DFT results

SiO2/Si0.75Ge0.25(001) strained to Si, Si dangling bond (backed by two Si and one Ge, a centre of the Pb family) near the interface, 0.9 Å into the Si0.75Ge0.25 from interface 1, total charge 0, reaction: Si• + H2O → Si-OH + H | r2SCAN+rVV10 + transition-state theory with a kT/h prefactor (remark: one path at one site in one model; the released atom ends up bonded, not free; not checked against measurements) | common logarithm of the forward rate coefficient in s⁻¹, with zero-point correction, at 125 °C 2.8 | common logarithm of the forward rate coefficient in s⁻¹, with zero-point correction, at 400 °C 7.2
bare w-ZnO(10-10), surface Zn atom (bonded to 3 O, and to O of the adsorbate; 0.1 Å below the adsorbate-free surface's top heavy atom) beside the adsorbed product of the step MoO2Cl2 → MoO2Cl* + Cl*, areal coverage of 0.75 per square nanometer | r2SCAN ΔSCF on r2SCAN+rVV10 geometries (remark: its lab check passed, but had no case like this; the product may have lower forms) | ΔE_B(Zn 2p3/2) relative to the substrate line 0.19 eV | Zn 2p3/2 core-level shift excluding final-state screening, relative to the same line of the substrate 0.18 eV | Zn 2p3/2 XPS shift due to final-state effects, measured from the substrate's own peak 0.01 eV
clean C54-TiSi2(001) surface, reaction C4H10O3P* → C4H10O2P* + O* at a full inhibitor layer of butylphosphonic acid (bound by BuPO3H2 → PC4H10O3* + H*; 3.8 per nm²), A = 1.57 nm² per cell | transition-state theory on r2SCAN+rVV10 (remark: this method missed its lab check on layers' densities and losses; a higher saddle may lie on the way; the slab has a lower form) | Arrhenius activation energy of the forward reaction at 250 °C 1.73 eV | log₁₀(A_f/s⁻¹) at 250 °C 13.3 | log10(k_f/s⁻¹) at 250 °C -3.3 | log10 of the gross forward rate per site in s⁻¹ at 250 °C, not corrected for the reverse reaction -3.3
the gas-phase insertion AlH(CH3)2 + SiF2 → Al(SiHF2)(CH3)2 | PBE0-D3(BJ)//ωB97X-D3(BJ) | Δ_rH(298 K) -135.2 kJ mol⁻¹
CH2NH adsorbed on θ-CuAl2(001) with Al termination | detailed balance with unit sticking on rev-vdW-DF2 (remark: this method missed its lab check on binding energies) | common logarithm of the desorption rate coefficient k_des in s⁻¹ at 200 °C -8.3 | common logarithm of the desorption rate coefficient k_des in s⁻¹ at 300 °C -3.8 | common logarithm of the desorption rate coefficient k_des in s⁻¹ at 400 °C -0.6
the reaction BCl3* → BCl2* + Cl* on Mo(321) precovered with 23.4 B per nm², 1.11 nm² cell | harmonic transition-state theory on optB88-vdW//rev-vdW-DF2 (remark: the same calculation in rev-vdW-DF2 missed its lab check on clean surfaces' barriers; the layer has a lower arrangement that the search missed; the saddle has no imaginary mode on a rigid slab; the surface itself rearranges; counts from the reactant's rearranged layer) | log10 of the reactive sticking coefficient at 300 °C 0.0
an O vacancy near the interface of amorphous HfO2 on amorphous Al2O3, 1.0 Å into the amorphous Al2O3 from interface 2, at a site bonded to 2 Al + 1 Hf | r2SCAN meta-GGA (remark: one site in one model; shallow levels aren't counted; a lower structure may be missing) | energetically favored charge state with the Fermi level at the top of the valence band of amorphous HfO2 2 e | q at E_F = E_CBM of amorphous HfO2 0.00 e
MgCl2(10-14) facet, reaction Mg(CO)* + CO(g) → Mg(CO)2* at a top Mg atom (originally bonded to 5 Cl), surface area of 1.56 nm² per cell | RPBE//r2SCAN+rVV10 (remark: not checked against measurements; a state may be metastable) | energy of reaction for ligand uptake 0.70 eV